- hydrogenated a-C containing 36 atom % H (C96H54 supercell), reaction C-C + HBr → C-Br + H-C of one molecule with one C-C bond, at one 1.57 Å bond picked as typical, with the attacked C bonded to 1 H and 3 C, and the leaving C to 4 C at angles of 98°, 104° and 121° to the bond, in the product: r2SCAN+rVV10 (remark: the glass is a bond-switching model; the product is barely a minimum) Bader atomic charge Q of the attacked carbon centre -0.07 e, QTAIM charge of the leaving C atom 0.03 e, Bader charge of the molecule-derived Br -0.20 e, Bader charge of the transferred hydrogen -0.01 e